Simulation summary

crystal, space group, system, method, remark, net unpaired spin inside the atomic Voronoi polyhedron [electrons]
diamond cubic Si, Fd-3m, "Al_Si–V_Si complex, charge 0, spin 1/2, about C2h symmetry, nucleus: Si with 4 Si at 2.35 to 2.36 Å, 3.96 Å from the atom with the most spin, mean of 4 alike", r2SCAN on HSE06 geometries, sensitive to the k-mesh, 0.020